Calculated properties

- Na3Nd2PmTe6 (C2/m): r2SCAN+rVV10 electron mass (along b) 0.39 m_e, electron mass (along a) 0.40 m_e, electron mass (normal to the ab plane) 0.56 m_e
- BaSr2F8 (Cm): HSE06 calculated band gap 3.07 eV